When an oxygen divacancy (V_O–V_O) in cubic yttrium oxide (charge -1, spin 1/2, about C2 symmetry, nucleus: Y with 5 O at 2.23 to 2.33 Å, 3.56 Å from the atom with the most spin, mean of 2 alike) is calculated with HSE06 (remark: hardly checked against measurements for such a metal; the orbital term is left out, and may be large; the isotropic part lacks core polarization), the ⁸⁹Y principal hyperfine coupling constant (smallest in magnitude) is 4.48 MHz, the ⁸⁹Y principal hyperfine coupling constant (intermediate in magnitude) is 5.03 MHz and the ⁸⁹Y HFC principal value (largest in magnitude) is 6.68 MHz.